compound, case, method, remark, result
"Si(100)-(2×1), with one H on each dimer atom", "Ni atom (in C5H7NiO2; bonded to 2 O, and to 2 Si of the surface) of the adsorbed product of the step Si-H* + Ni(acac)2 → Si-Ni(acac)* + Hacac, coverage 0.85 per nm²", HSE06 ΔSCF on r2SCAN+rVV10 geometries, not checked against measurements; the product may have lower forms; less sure for a transition metal in a compound, core-level Ni 2p3/2 binding-energy shift (relative to Ni bonded to 4 O in gaseous Ni(acac)2) -3.49 eV
α-cristobalite SiO2(101) surface with 4.9 single silanol groups per nm², "Ni atom (in C5H5Ni; bonded to 5 C, and to O of the surface) of the adsorbed product of the step O-H* + NiCp2 → O-Ni(C5H5)* + CpH, areal coverage of 0.61 per square nanometer", r2SCAN ΔSCF on r2SCAN+rVV10 geometries, "not checked against measurements; the product may have lower forms; less sure, as electrons probably drifted into a level that the hole pulls down; about the mean of a spin-split line; functionals disagree widely; less sure for a transition metal in a compound", Ni 2p3/2 BE shift from Ni with 4 bonded C neighbors in Ni(CO)4 vapor -1.21 eV; final-state term of ΔBE(Ni 2p3/2) vs. gas-phase Ni(CO)4 (reference Ni bonded to 4 C) -0.46 eV